Calculated properties

cubic SiC in F-43m, Ni on Si's site at the C core of the Lomer edge dislocation, Burgers vector 1/2⟨110⟩, line along ⟨110⟩, glide plane (001), core structure: 5/7 ring, one defect per 12.3 Å of line by HSE06 on r2SCAN geometries (remark: the same calculation in r2SCAN missed its lab check in Si; the crystal between the cell's cores is strongly sheared) -> binding energy to the dislocation (positive if they attract, Fermi level 0.34 eV above the valence band) 1.74 eV, binding energy to the dislocation (positive if they attract, Fermi level 2.18 eV above the valence band) 1.82 eV
cubic Si in Fd-3m, interstitial Cl at the perfect screw dislocation, Burgers vector 1/2⟨110⟩, line along ⟨110⟩, core structure: glide set, reconstructed with a double period, one defect per 15.4 Å of line by dielectric-dependent r2SCAN hybrid on r2SCAN geometries (remark: the same calculation in r2SCAN missed its lab check) -> binding energy to the dislocation (positive if they attract, charge +1) 2.83 eV
cubic Ge in Fd-3m, Au on Ge's site at the perfect screw dislocation, Burgers vector 1/2⟨110⟩, line along ⟨110⟩, core structure: glide set, reconstructed with a double period, one defect per 16.1 Å of line by HSE06 on r2SCAN geometries (remark: the same calculation in r2SCAN missed its lab check in Si; an electronic state is unsure) -> binding energy to the dislocation (positive if they attract, Fermi level 0.17 eV above the valence band) 1.51 eV, binding energy to the dislocation (positive if they attract, Fermi level 0.42 eV above the valence band) 1.53 eV
GaAs in F-43m, Bi on As's site at the As core of the 30° Shockley partial, Burgers vector 1/6⟨112⟩, line along ⟨110⟩, glide plane (111), core structure: glide set, with its core atoms paired along the line, one defect per 16.0 Å of line by HSE06 on r2SCAN geometries (remark: the same calculation in r2SCAN missed its lab check in Si) -> binding energy to the dislocation (positive if they attract, charge 0) 0.36 eV
hexagonal GaN in P63mc, Be on Ga's site at the threading screw (c-type) dislocation, Burgers vector [0001], line along [0001], lowest core structure found, one defect per 10.4 Å of line by HSE06 on r2SCAN geometries (remark: the same calculation in r2SCAN missed its lab check in Si; the core shifts or is rebuilt, so it depends on the defects' spacing) -> binding energy to the dislocation (positive if they attract, Fermi level at mid-gap, charge +1 at the core and -1 in the bulk) 1.98 eV, binding energy to the dislocation (positive if they attract, charge -1) 1.28 eV
cubic GaSb in F-43m, Ge on Sb's site at the Ga core of the 30° Shockley partial, Burgers vector 1/6⟨112⟩, line along ⟨110⟩, glide plane (111), core structure: glide set, with its core atoms paired along the line, one defect per 17.3 Å of line by HSE06 on r2SCAN geometries (remark: the same calculation in r2SCAN missed its lab check in Si; includes the potential of a charged line, which depends on the cell; an electronic state is unsure) -> binding energy to the dislocation (positive if they attract, Fermi level 0.1 eV above the valence band) -0.03 eV, binding energy to the dislocation (positive if they attract, Fermi level 0.69 eV above the valence band) -0.05 eV
cubic InP in F-43m, Sb on P's site at the In core of the 90° Shockley partial, Burgers vector 1/6⟨112⟩, line along ⟨110⟩, glide plane (111), core structure: glide set, with the double-period reconstruction, one defect per 16.7 Å of line by HSE06 on r2SCAN geometries (remark: the same calculation in r2SCAN missed its lab check in Si; the core shifts or is rebuilt, so it depends on the defects' spacing; includes the potential of a charged line, which depends on the cell) -> binding energy to the dislocation (positive if they attract, Fermi level 64% of the way up the gap, charge +2 at the core and 0 in the bulk) 0.64 eV
AlN in P63mc, Ti on Al's site at the threading edge (a-type) dislocation, Burgers vector 1/3⟨11-20⟩, line along [0001], glide plane (1-100), core structure: 4 ring, one defect per 10.0 Å of line by r2SCAN (remark: this method missed its lab check in Si; the clean core has a lower form, which was corrected for) -> binding energy to the dislocation (positive if they attract, Fermi level 0.56 eV above the valence band) 1.04 eV, binding energy to the dislocation (positive if they attract, Fermi level 3.09 eV above the valence band) 1.88 eV
cubic Ta in Im-3m, Re on Ta's site at the ⟨100⟩ edge dislocation, Burgers vector ⟨100⟩, line along ⟨011⟩, glide plane (011), one defect per 9.3 Å of line by RPBE on PBEsol geometries (remark: the same calculation in r2SCAN missed its lab check) -> binding energy to the dislocation (positive if they attract) 0.38 eV
AlSb in F-43m, Cd on Al's site at the Al core of the 30° Shockley partial, Burgers vector 1/6⟨112⟩, line along ⟨110⟩, glide plane (111), core structure: glide set, with its core atoms paired along the line, one defect per 17.5 Å of line by r2SCAN (remark: this method missed its lab check in Si; includes the potential of a charged line, which depends on the cell) -> binding energy to the dislocation (positive if they attract, Fermi level 0.14 eV above the valence band) 0.96 eV, binding energy to the dislocation (positive if they attract, Fermi level 1 eV above the valence band) 0.11 eV
cubic GaP in F-43m, interstitial Zn at the Ga core of the Lomer edge dislocation, Burgers vector 1/2⟨110⟩, line along ⟨110⟩, glide plane (001), core structure: 5/7 ring, one defect per 15.4 Å of line by r2SCAN (remark: this method missed its lab check in Si; may be much too strong, as the cell's other dislocations add to the shear; the crystal between the cell's cores is strongly sheared) -> binding energy to the dislocation (positive if they attract, Fermi level 0.34 eV above the valence band) 1.74 eV, binding energy to the dislocation (positive if they attract, Fermi level 1.14 eV above the valence band) 2.12 eV
C in Fd-3m, Co on C's site at the 90° Shockley partial, Burgers vector 1/6⟨112⟩, line along ⟨110⟩, glide plane (111), core structure: glide set, with the double-period reconstruction, one defect per 10.1 Å of line by r2SCAN (remark: this method missed its lab check in Si) -> binding energy to the dislocation (positive if they attract, charge 0) 2.97 eV, binding energy to the dislocation (positive if they attract, charge +1) 2.01 eV, binding energy to the dislocation (positive if they attract, charge -1) 3.72 eV, binding energy to the dislocation (positive if they attract, charge -2) 5.37 eV